Simulation summary

## CuLaSi in P6$_{3}$/mmc
DFT (PBEsol) results
phonon-limited resistivity at 300 K: 49 μΩ cm

## AlB2-type TaB$_{2}$ in P6/mmm
r2SCAN meta-GGA results
phonon-limited resistivity at 300 K: 12 μΩ cm
experiment: resistivity = 37 μΩ cm (hexagonal)